First-principles data

Calculations on triclinic C8H20Cu3N2O14P4 (P-1) with r2SCAN+rVV10 shifted to the HSE06 gap yield a refractive index at long wavelengths of 1.64, an electronic permittivity of 2.69, a refractive index at 589 nm of 1.66, a birefringence at long wavelengths of 0.067, a birefringence at 589 nm of 0.079 and a Abbe number of 41.
With r2SCAN+rVV10 shifted to the HSE06 gap, we obtain for monoclinic Na2UO2Cl4 (C2/m) a refractive index at long wavelengths of 1.60, an electronic permittivity of 2.55, a refractive index at 589 nm of 1.63, a birefringence at long wavelengths of 0.041, a birefringence at 589 nm of 0.063 and a Abbe number of 26.
With r2SCAN+U shifted to the HSE06 gap, we obtain for monoclinic GeVF5 (C2/c) a refractive index at long wavelengths of 1.62, an electronic permittivity of 2.64, a refractive index at 589 nm of 1.65, a birefringence at long wavelengths of 0.100, a birefringence at 589 nm of 0.109 and a Abbe number of 34.
Calculations on VS2 (R3m) with r2SCAN+rVV10 shifted to the HSE06 gap yield a refractive index at long wavelengths of 3.77, an electronic permittivity of 14.2, a refractive index at 589 nm of 3.60, a birefringence at long wavelengths of 0.785, a birefringence at 589 nm of 0.558 and an onset of direct absorption at 1 per μm of 0.93 eV.
Calculations on Li5FeBr8 (Cmmm) with r2SCAN+U shifted to the HSE06 gap yield a refractive index at long wavelengths of 1.94, an electronic permittivity of 3.77, a refractive index at 589 nm of 2.07, a birefringence at long wavelengths of 0.020, a birefringence at 589 nm of 0.038 and an onset of direct absorption at 1 per μm of 2.70 eV.
With r2SCAN shifted to the HSE06 gap, we obtain for rhombohedral CsPb2PuO6 (R3) a refractive index at long wavelengths of 2.24, an electronic permittivity of 5.01, a refractive index at 589 nm of 2.42, a birefringence at long wavelengths of 0.134, a birefringence at 589 nm of 0.202 and an onset of direct absorption at 1 per μm of 2.52 eV.
With r2SCAN+U+rVV10 shifted to the HSE06 gap, we obtain for V2(OH)2BrCl (P3m1) a refractive index at long wavelengths of 1.89, an electronic permittivity of 3.58, a refractive index at 589 nm of 1.93, a birefringence at long wavelengths of 0.005, a birefringence at 589 nm of 0.004 and a Abbe number of 34.
Calculations on Mn3TeO8 (C2/m) with r2SCAN+U+rVV10 shifted to the HSE06 gap yield a refractive index at long wavelengths of 2.35, an electronic permittivity of 5.52, a refractive index at 589 nm of 2.59, a birefringence at long wavelengths of 0.289, a birefringence at 589 nm of 0.384 and an onset of direct absorption at 1 per μm of 2.31 eV.
Calculations on monoclinic LiSr2YTe4 (P2/m) with r2SCAN+rVV10 shifted to the HSE06 gap yield a refractive index at long wavelengths of 2.54, an electronic permittivity of 6.47, a refractive index at 589 nm of 2.82, a birefringence at long wavelengths of 0.077, a birefringence at 589 nm of 0.129 and an onset of direct absorption at 1 per μm of 2.67 eV.
Calculations on monoclinic Li2CdUCl8 (P2/m) with r2SCAN+U shifted to the HSE06 gap yield a refractive index at long wavelengths of 1.78, an electronic permittivity of 3.18, a refractive index at 589 nm of 1.82, a birefringence at long wavelengths of 0.060, a birefringence at 589 nm of 0.068 and a Abbe number of 32.
Calculations on trigonal LaCrMoO6 (P-31c) with r2SCAN+U shifted to the HSE06 gap yield a refractive index at long wavelengths of 2.24, an electronic permittivity of 5.03, a refractive index at 589 nm of 2.37, a birefringence at long wavelengths of 0.103, a birefringence at 589 nm of 0.139 and a Abbe number of 10.
Calculations on rhombohedral In2ZrI6 (R-3) with r2SCAN+rVV10 shifted to the HSE06 gap yield a refractive index at long wavelengths of 2.58, an electronic permittivity of 6.64, a refractive index at 589 nm of 4.19, a birefringence at long wavelengths of 0.308, a birefringence at 589 nm of 2.086 and an onset of direct absorption at 1 per μm of 2.05 eV.
With r2SCAN+U shifted to the HSE06 gap, we obtain for monoclinic LaTiSiO5 (C2/c) a refractive index at long wavelengths of 1.92, an electronic permittivity of 3.69, a refractive index at 589 nm of 1.96, a birefringence at long wavelengths of 0.076, a birefringence at 589 nm of 0.078 and a Abbe number of 34.
Calculations on C16H18CuO10 (P-1) with r2SCAN+rVV10 shifted to the HSE06 gap yield a refractive index at long wavelengths of 1.73, an electronic permittivity of 3.01, a refractive index at 589 nm of 1.78, a birefringence at long wavelengths of 0.405, a birefringence at 589 nm of 0.455 and a Abbe number of 24.
With r2SCAN+rVV10 shifted to the HSE06 gap, we obtain for monoclinic C6H8Cl2N4O8 (P21/c) a refractive index at long wavelengths of 1.71, an electronic permittivity of 2.91, a refractive index at 589 nm of 1.73, a birefringence at long wavelengths of 0.252, a birefringence at 589 nm of 0.275 and a Abbe number of 38.
Calculations on cubic Tl3NbSe4 (I-43m) with r2SCAN shifted to the HSE06 gap with spin–orbit coupling yield a refractive index at long wavelengths of 2.87, an electronic permittivity of 8.23, a refractive index at 589 nm of 3.29, an onset of direct absorption at 1 per μm of 2.52 eV, a calculated onset above band gap of 0.16 eV and an onset of direct absorption at 10 per μm of 2.75 eV.